Calculated properties

Formula & Symmetry & Case & Theory & Li vacancy migration barrier along the lowest-energy path (machine-learning potential) [eV] \\
\hline
wurtzite lithium fluoride & - & ion: Li, by: vacancy, directions: 1 & a learned potential (on structures that it relaxed and DFT didn't) & 0.47 \\
LiCu2Si & Fm-3m & ion: Li, by: vacancy, directions: 1 & a learned potential (on structures that it relaxed and DFT didn't) & 1.71 \\